DFT results

The etch step (*Si)SiF3 → *SiF + SiF2(g) (SiF2 leaving; once the site has reacted with 2 F2) on Si0.5Ge0.5(100)-(2×1):F (one F per dimer atom) (at the Si that starts bonded to F at 1.56, F at 1.58, F at 1.59 and Si at 2.34 Å, whose 1.59 Å bond breaks, whose 2.34 Å bond breaks, 1.22 nm² cell) was studied in r²SCAN+rVV10 (remark: may include the relief of strain in an etched pit; one random arrangement of the alloy), where its zero-point correction to the reaction energy (to the separated products) equals -0.09 eV.